First-principles data

Calculations on the etch step (*O)3SiF + HF(g) + HF(g) → (*O)2SiF2 + *OH + HF(g) (HF breaking the Si-O back bond, with a second HF as the proton's relay) on amorphous SiO2 with 1.4 free OH per nm² (at the Si that starts bonded to F at 1.58, O at 1.62, O at 1.64 and O at 1.66 Å, whose 1.66 Å bond breaks, 1.45 nm² cell) with r²SCAN+rVV10 (remark: one patch of a glass that a learned potential made; one site of one small amorphous model; the surface is metastable, as it has a lower form) yield a Si-F distance at the transition state (a bond that the reaction forms) of 2.10 Å, a F-H distance at the transition state (a bond that the reaction forms) of 1.22 Å, a O-H distance at the transition state (a bond that the reaction forms) of 1.20 Å, a F-H distance at the transition state (a bond that the reaction breaks, shorter of two) of 1.08 Å, a F-H distance at the transition state (a bond that the reaction breaks, longer of two) of 1.15 Å and a scissile Si–O bond length in the transition structure of 1.83 Å.